DFT results

* niobium germanium carbide MAX phase (P63/mmc): r²SCAN real dielectric function ε_1(633 nm) 1.8, imaginary permittivity ε″ at 633 nm 20
* triclinic Na3EuTi2Nb2O12 (P1): r²SCAN atomic volume 11.5 Å^3/atom
* Y2RhP (Amm2): r²SCAN resistivity × MFP, worst axis 273 ×10⁻¹⁶ Ω m²
* monoclinic C20H15BrO3S (P21): r²SCAN+rVV10 energy offset between the first and second valence bands 0.00 eV
* orthorhombic Nb3CSb (Cmcm): r²SCAN real dielectric function ε_1(633 nm) 2.9, imaginary permittivity ε″ at 633 nm 20
* tetragonal ZrSnO4 (I41/a): r²SCAN shifted to the HSE06 gap ordinary refractive index at 589 nm 2.16, refractive index at 589 nm for light polarized along c 2.08
* scheelite-type dysprosium niobate: r²SCAN (remark: 4f levels left out) E_hull 0.0 meV per atom, mass density 7.18 g/cm3
* orthorhombic TiPd5Cu2 (Pbam): r²SCAN E_form -0.35 eV/atom
* orthorhombic Mg14MnVO16 (Pmmm): r²SCAN+U hole effective mass along the c axis 42 m0
* orthorhombic ScPTe (Pmmn): r²SCAN+rVV10 PDOS(E_F) of scandium 3d orbitals per eV per atom of Sc 0.32, PDOS(E_F) of phosphorus 3p orbitals per eV per atom of P 0.19, PDOS(E_F) of tellurium 5s orbitals per eV per atom of Te 0.005, PDOS(E_F) of tellurium 5p orbitals per eV per atom of Te 0.43
* trigonal LaCrPuO6 (P-31c): r²SCAN saturation magnetic polarisation J_s 0.46 T
* monoclinic Tl5At3Br2 (C2/m): r²SCAN+rVV10 average QTAIM atomic volume of Tl 33.5 Å³, average QTAIM atomic volume of At 52.6 Å³, average QTAIM atomic volume of Br 38.7 Å³
* PbNiUO6 (P312): r²SCAN+U Ni-projected spin moment magnitude from a calculation with spin-orbit coupling 1.67 Bohr magnetons
* tetragonal V4Ru5Si (P4/mmm): r²SCAN avg. Im ε_inter for λ from 800 to 2500 nm 39
* orthorhombic RbVF4 (Cmmm): r²SCAN+U electron mass parallel to the b-axis 30 m0
* monoclinic Ba6PdSe5 (C2/m): r²SCAN + spin-orbit coupling energy separation of the spin-split valence bands 0.00 meV, linear-in-k valence-band spin-splitting parameter 0.00 eV Å, conduction-band spin splitting 0.00 meV, spin-splitting strength α in the conduction band 0.00 eV Å
* monoclinic CsInI4 (P21/c): r²SCAN+rVV10 shifted to the HSE06 gap refractive index n_a at 589 nm 2.05, refractive index n for 589 nm light polarised normal to (001) 2.08, refractive index at 589 nm for light polarized along b 2.08
* hexagonal CuSnP (P-6m2): r²SCAN minimum Cu–P interatomic distance 2.27 angstrom, minimum Cu–Sn interatomic distance 3.10 angstrom
* orthorhombic Cr2CoIr (Pmm2): r²SCAN mean Bader charge on chromium atoms 0.75 e, mean Bader charge on cobalt atoms -0.30 e, mean Bader charge on iridium atoms -1.20 e
* tetragonal CaY3Zn4 (P4/mmm): r²SCAN E_form -0.35 eV/atom
* hexagonal Hf4CuInN2 (P-6m2): r²SCAN reflectance at 450 nm 50 %, reflectance at 550 nm 47 %, reflectance at 633 nm 54 %, reflectance at 650 nm 55 %
* orthorhombic Ba3ZnB5O10(PO4) (BZBP) (Pmn21): r²SCAN shifted to the HSE06 gap refractive index n_a at 589 nm 1.70, refractive index at 589 nm for light polarized along b 1.69, refractive index at 589 nm for light polarized along c 1.67
* BaIrGe (P213): r²SCAN density of states at the Fermi energy 0.70 per eV per atom
* tetragonal LaSn2Ge (P4/mmm): r²SCAN mean Bader charge on lanthanum atoms 1.37 e, mean Bader charge on tin atoms -0.35 e, mean Bader charge on germanium atoms -0.67 e
* orthorhombic HfTiC (Pmmn): r²SCAN E_form -0.70 eV/atom
* tetragonal SrLa2Zn (P4/mmm): r²SCAN bulk modulus B_0 27 GPa
* Na4Ac3PuS8 (R-3m): r²SCAN+rVV10 Ac 6d orbital occupancy per atom 1.8, Ac 5f orbital occupancy per atom 0.5, actinium 5f band centre (filled states only, valence band top at zero) -2.99 eV, Pu 6d orbital occupancy per atom 2.0, Pu 5f orbital occupancy per atom 5.3, plutonium 5f band centre (filled states only, valence band top at zero) -0.59 eV
* monoclinic CaLa2F8 (C2/m): r²SCAN mean Bader charge on calcium atoms 1.72 e, mean Bader charge on lanthanum atoms 2.39 e, mean Bader charge on fluorine atoms -0.81 e
* orthorhombic La2MnRhSi4 (Amm2): r²SCAN mean Mn spin moment together with the spin it induces in its surroundings 3.64 Bohr magnetons
* rhombohedral Sr3Pt8In (R3m): r²SCAN calculated band gap with SOC 0.00 eV
* YNi6Ge4 (P-6m2): r²SCAN bulk modulus B_0 164 GPa
* monoclinic CaAl2O4 (monocalcium aluminate) (P21): r²SCAN shifted to the HSE06 gap lowest photon energy with direct absorption coefficient α_dir ≥ 1 μm⁻¹ 6.58 eV, calculated offset of the absorption onset above the band gap 0.57 eV, lowest photon energy with direct absorption coefficient α_dir ≥ 10 μm⁻¹ 7.25 eV, direct contribution to the absorption coefficient at 589 nm 0.00 per μm, maximum theoretical PV efficiency for a 0.5-micrometer-thick absorber (direct absorption only) 0.0 %